Formula, Case, Theory, Remark, Result
zinc-blende GeSi, "N_Ge, host modeled as ordered, neutral charge state, 2S = 1, N in a relaxed off-center position", GGA-PBEsol, "from a small supercell, whose images affect the defect strongly", d(N–Si) for the 3 closest Si neighboring N or its starting site 1.85 Å; spring constant for stretching between nitrogen and each of the 3 closest silicon atoms adjacent to it or to its initial position 7.9 eV/Å²; N–Si distance (4th nearest Si among the neighbors of N and of its original site) 3.11 Å; stretching constant k(N–Si) for the 4th nearest Si among atoms neighboring N or its starting site -0.2 eV/Å²
AlH2Cl adsorbed on Cu(111), -, detailed balance with unit sticking on RPBE//rev-vdW-DF2, the same calculation in rev-vdW-DF2 missed its lab check on binding energies, base-10 logarithm of the desorption rate constant in s⁻¹ at 200 °C 6.6; base-10 logarithm of the desorption rate constant in s⁻¹ at 300 °C 8.3; base-10 logarithm of the desorption rate constant in s⁻¹ at 400 °C 9.5
amorphous In-Zn-O with In:Zn = 1:2, "In atom (neighbours O at 2.09, 2.09, 2.10, 2.15 and 2.33 Å; nearest metal Zn at 3.11 Å; 4.37 Å from the defect) at an O vacancy (charge +1; the missing O was bonded to 4 In; nearest metals In at 1.9 Å, In at 2.0 Å, In at 2.5 Å, Zn at 2.9 Å and In at 3.0 Å)", r²SCAN, a learned potential made the glass; it may ionize in a larger cell; this form is never the stable one in HSE06, s-projected atomic spin population (PAW sphere) 0.001 electrons; n_p↑ − n_p↓ within the atomic PAW sphere 0.000 electrons; d-projected spin population within the atomic PAW sphere 0.000 electrons
"W(NtBu)2(NMe2)2 adsorbed on hydroxylated anatase TiO2(001), with 4.7 terminal OH per nm²", 0.39 intact molecules per nm², HSE06-D3//r2SCAN+rVV10, not checked against measurements; the real surface's reconstruction is left out, adsorption energy E_ads (negative = exothermic) -1.81 eV
a-In-Ga-Zn-O (In:Ga:Zn = 1:1:2) containing an O_i defect, "at a site where it rests at charge 0 as a peroxide ion, with O bonded to Ga at 1.89 Å, Ga at 1.97 Å, and O bonded to Zn at 2.10 Å, In at 2.14 Å, Fermi level at the conduction band minimum, against ½O2", r²SCAN, "a learned potential made the glass; not checked against measurements, and a related check on crystals missed; one site in one model", "defect formation energy, q = 0 0.86 eV"
gas-phase dissociation Mo(NtBu)2(OH) → Mo(NtBu)(OH) + NtBu, -, B2GP-PLYP-D3(BJ)//ωB97X-D3(BJ), not checked against measurements, energy required to break the bond at T = 0 K 4.87 eV
"OH-terminated SiO2(101) (α-cristobalite, single silanols, 4.9 OH nm⁻²)", "etch step (*O)SiF3 + MeOH(g) → *OH + SiF3(OCH3)(g) (MeOH breaking the last Si-O back bond; once the site has reacted with 2 HF), cell area 1.63 nm²", r2SCAN+rVV10, -, ΔZPE_ads (before reaction) 0.05 eV; change in zero-point energy from isolated reactants to isolated products 0.02 eV
first transition state in the aqueous cleavage of the Si-O bond of Si(OH)2F-OSi(OH)3 (a cluster model of SiO2) by HO2⁻ (keeping its O-O bond), "3 further explicit waters, etchant at 1 mol/L, associative path; at this point: Si-O forms", B3LYP-D4/C-PCM, -, Si–O distance to the leaving group 1.634 Å; imaginary frequency (absolute value) 155 1/cm; interatomic distance r(Si-O) for the developing bond 2.372 Å; entering group–reaction centre–leaving group angle 85 degrees